Simulation summary

HSE06 (VASP, on relaxed structures, arrangements: 3) run on H hopping along Si¹⁺-O-Si⁴⁺ at a Si(110)/SiO2 interface, model D (across 16: Si-O-Si 140°) finished: form. energy w.r.t. the atom in c-Si = -0.09 eV
r2SCAN (VASP, on a learned potential's structure, mesh: 2) run on elementary S diffusion step along Si⁰→Si²⁺→Ge (Ge-for-O substitution) at the interface of SiO2 with (001)-oriented silicon (model B, entry 45, 2.33 Å Si–Si bond, 149° Si–O–Si angle) finished: form. energy w.r.t. the atom in c-Si = 0.15 eV
HSE run on N hopping in a-SiO2 (path C–O–Si⁴⁺, C replacing Si⁴⁺, model A, across 12, θ(Si–O–Si) = 129°) finished: form. energy w.r.t. the atom in c-Si = 0.67 eV
r2SCAN (VASP, on a learned potential's structure) run on Sb jump between two O neighbors of Si⁴⁺ in amorphous SiO2 (structure A, around site 53, Si-O-Si = 132° and 145°) finished: form. energy w.r.t. the atom in c-Si = 1.84 eV, reaction energy of the hop = 0.950 eV, activation energy for migration = 1.71 eV
r2SCAN (VASP, on a learned potential's structure, mesh: 2) run on Si hop along Si²⁺–Si³⁺–O in model B of the SiO2/Si(110) interface (entry 9, d(Si–Si) = 2.30 Å, ∠Si–O–Si = 127°) finished: form. energy w.r.t. the atom in c-Si = 4.81 eV
HSE run on As atom migrating along Si(0)–Si(II)–O in Si(001)–SiO2 interface model A (entry 32, 2.36 Å Si–Si bond, 142° Si–O–Si angle) strained by -1.2% finished: form. energy w.r.t. the atom in c-Si = 2.67 eV, reaction energy of the hop = 0.290 eV, activation energy for migration = 0.66 eV
HSE run on P migration along the Si⁰-Si³⁺-O path at a rough Si(001)/SiO2 interface (entry 2, Si-Si bond length 2.27 Å, Si-O-Si angle 124°) finished: form. energy w.r.t. the atom in c-Si = 2.96 eV, reaction energy of the hop = 2.09 eV, activation energy for migration = 2.27 eV
HSE run on Se migrating via a 130° Si⁴⁺-O-Si⁴⁺ linkage (across linkage 16) in model B of the amorphous SiO2 network strained by -2.1% finished: form. energy w.r.t. the atom in c-Si = 0.59 eV, reaction energy of the hop = 0.02 eV, activation energy for migration = 1.00 eV
r2SCAN (VASP, relaxed, arrangements: 3) run on O-to-O hop of magnesium past substitutional Sn on the Si⁴⁺ site in model B of the Si(110)–SiO2 interface (Si–O–Si bond angles 139° and 128° around site 23) finished: form. energy w.r.t. the atom in c-Si = -5.12 eV
HSE06 (VASP, on a learned potential's structure, mesh: 2) run on F diffusion along the Si⁰–Si³⁺–O pathway at a thick Si(001)/SiO2 interface (model H, entry 22, Si–Si distance 2.42 Å, Si–O–Si angle 142°) finished: form. energy w.r.t. the atom in c-Si = -1.39 eV
HSE run on Cs hopping along O-Al(for Si⁴⁺)-O in amorphous SiO2, model A (around 79: Si-O-Si 137° and 138°) finished: form. energy w.r.t. the atom in c-Si = -11.95 eV, reaction energy of the hop = 0.220 eV
HSE06 (CP2K, on a learned potential's structure) run on O–Si(IV)–O hop of tellurium around site 1 (∠Si–O–Si = 109° and 131°) in model C of amorphous SiO2 finished: form. energy w.r.t. the atom in c-Si = 0.28 eV
HSE run on P hopping along Ge(for Si¹⁺)-O-Si⁴⁺ at a Si(111)/SiO2 interface, model A (across 35: Si-O-Si 151°) finished: form. energy w.r.t. the atom in c-Si = 1.67 eV
HSE run on interfacial S hop along Si(III)-O-Si(III) in Si(110)/SiO2 (model D, site 13, bridge angle 137°) finished: form. energy w.r.t. the atom in c-Si = 1.21 eV, reaction energy of the hop = 0.04 eV, activation energy for migration = 0.53 eV
HSE06 (CP2K, on a learned potential's structure) run on migration of carbon from the NH-substituted O site past Si⁴⁺ to O at the -3.5%-strained interface of Si(110) with SiO2 (model B, Si–O–Si angles of 136° and 130° around site 17) finished: form. energy w.r.t. the atom in c-Si = 2.81 eV
r2SCAN (VASP, relaxed, arrangements: 3, force limit: 0.01) run on Te hopping along As(for O)-Si⁴⁺-CH2(for O) in amorphous SiO2, model E (around 31: Si-O-Si 120° and 120°) finished: form. energy w.r.t. the atom in c-Si = -1.79 eV